| formula | symmetry | case | experimental value | theory | remark | result |
|---|---|---|---|---|---|---|
| hexagonal RbH (rubidium hydride) | P63/mmc | - | RbH (rock salt, Fm-3m): density = 2.6 g/cm³ (direct determination) | DFT (PBE) | - | density 2.172 g/cm³; avg. NN distance r_NN 2.909 Å; a-axis length 5.039 Å; lattice parameter c 6.011 Å; mean bond length between the H site and its 5 nearest neighbours 2.948 Å |
| SrCoC2O6 | C2/m | - | - | PBE+U | - | largest on-site spin moment 2.750 μ_B |
| trigonal InAlAsSb | P3m1 | - | - | r2SCAN meta-GGA | - | formation enthalpy -0.35 eV per atom |
| BeLa2Sb2Te | P-6m2 | at 6 GPa | - | HSE06@PBE | - | calculated minimum direct band gap 1.178 eV |
| monoclinic ordered TiSi0.5Ge0.5 | P21/m | -0.5% biaxial strain parallel to (001) | - | DFT (PBEsol) | - | mean density of states in a window of roughly ±0.4 eV centred on E_F 0.450 states/eV per atom; total energy per atom referenced to zero strain 0.579 meV per atom; average in-plane stress (tensile positive) -1.316 GPa |
| monoclinic InB5AsSb5 | Cm | - | - | PET-OMAD-S (machine-learned potential) | without LO-TO splitting | maximum zone-center phonon frequency (no LO-TO splitting) 614 cm-1 |
| monoclinic ordered Sn0.2Ge0.4Si0.4 | Cm | +1.5% biaxial strain parallel to (001) | - | r2SCAN meta-GGA | - | a-axis length 13.65 Å; b-axis lattice constant 4.125 Å; lattice parameter c 9.966 Å; density 4.380 g/cm³; avg. NN distance r_NN 2.445 Å; shortest Ge–neighbor distance in the first coordination shell 2.400 Å |
| tetragonal Tl2TaNbO6 | P4/mmm | - | - | MACE-MPA-0+D3(BJ) (machine-learned potential) | - | Voigt–Reuss–Hill shear modulus 88.12 GPa; Hill Young's modulus E_H 231.3 GPa; elastic stiffness constant C11 348.6 GPa; elastic stiffness constant C12 132.7 GPa; elastic stiffness constant C13 134.1 GPa; elastic stiffness constant C33 350.4 GPa |
| 2H-silicon carbide | P63mc | - | SiC (β, cubic, F-43m): formation enthalpy = -65.3 kJ/mol (298 K) | PET-MAD-S 1.6 (machine-learned potential) | - | formation enthalpy -0.33 eV per atom |
| rhombohedral Cs3LuCl3Br3 | R3m | - | - | PBE0@PBE | - | calculated minimum direct band gap 6.343 eV |
| cubic Co (cobalt) | Fm-3m | - | Debye temperature = 410 K (cubic) | DFT-LDA | - | Debye temperature from elastic constants 558.9 K |
| monoclinic RuCoSn2 | P21 | +1% biaxial strain parallel to (010) | - | DFT (PBE) | - | atomic volume 17.1 A^3/atom |